Simulation summary

Q: What does DFT (r2SCAN) give for Ba2LaCoO (space group C2/m, #12)?
A: The density is 4.81 g/cm³, the cohesive energy is 4.13 eV/atom and the states at Fermi level is 0.51 per eV per atom.

Task: estimate the r²SCAN+U result for MnO (space group Pbca, #61).
Answer: density 4.23 g/cm³
Experiment gives MnO (manganosite, cubic, Fm-3m) a density of 5.364 g/cm³ (specific gravity).

Task: estimate the DFT (r2SCAN) result for Ca2YOsO6 (space group P2_1/c, #14).
Answer: density 5.89 g/cm³, energy above competing phases 4 meV/atom and cohesive energy 6.09 eV/atom

Task: estimate the DFT (r2SCAN) result for Sc4IrB2As (space group I4/mcm, #140).
Answer: density 6.16 g/cm³, cohesive energy 5.73 eV/atom and states at Fermi level 0.486 per eV per atom